optB88-vdW on rev-vdW-DF2 geometries run on bare Ni(111), ordered monolayer of the phosphonic acid C11H25O3P (R-PO(OH)2 → RPO3H* + ½ H2, R = undecyl), 3.21 molecules per nm², 1 per cell (remark: not checked against measurements; uncertain by about 0.2 μB) finished: change in the ferromagnetic slab's spin moment on coating = 0.1 μB per molecule